Simulation summary

Crystal & System & Theory & Remark & Result \\
\hline
amorphous InGaZnO4 with 6.9 OH groups/nm² & surface In atom (bonded to 5 O; 4.1 Å below the adsorbate-free surface's top heavy atom; one of 2 alike) beside the adsorbed product of the step O-H* + O-Mg(C5H5)* → (O)2Mg* + CpH (earlier: MgCp2 binds at O-H and loses Cp as CpH), coverage 0.86 per nm² & HSE06 ΔSCF on r2SCAN+rVV10 geometries & its lab check passed, but had no case like this; one small patch, and a learned potential made the glass; the surface is metastable, as it has a lower form; its calibration, in a metal, may not carry over; the product may have lower forms & In 3d5/2 XPS peak position on a binding-energy scale zeroed at the adsorbate-free surface's vacuum level and calibrated with one measured line 449.03 eV \\
(101) surface of α-cristobalite SiO2 with a single-silanol density of 4.9 nm⁻² & In atom (in C2H6In; bonded to 2 C, and to 2 O of the surface) of the adsorbed product of the step O-H* + InMe3 → O-InMe2* + CH4, coverage 0.61 per nm² & PBEsol ΔSCF on r2SCAN+rVV10 geometries & its lab check passed, but had no case like this; its calibration, in a metal, may not carry over; the product may have lower forms & In 3d5/2 XPS peak position on a binding-energy scale zeroed at the adsorbate-free surface's vacuum level and calibrated with one measured line 450.40 eV \\
C-type (bixbyite) In2O3(111) without adsorbates & surface In atom (bonded to 5 O; 0.9 Å below the surface's top heavy atom; one of 12 alike) & r2SCAN ΔSCF on r2SCAN+rVV10 geometries & its calibration, in a metal, may not carry over & In 3d5/2 binding energy (referenced to the vacuum level, calibrated to one measured line) 449.55 eV \\
clean InP(110) & surface In atom (bonded to 3 P, and to O of the adsorbate; 2.3 Å below the adsorbate-free surface's top heavy atom; one of 2 alike) beside reacted O3 (split into 3 × O (on In and P)), coverage 0.68 per nm² & PBEsol ΔSCF on r2SCAN+rVV10 geometries & its lab check passed, but had no case like this; its calibration, in a metal, may not carry over; other products may be lower & In 3d5/2 XPS peak position on a binding-energy scale zeroed at the adsorbate-free surface's vacuum level and calibrated with one measured line 449.16 eV \\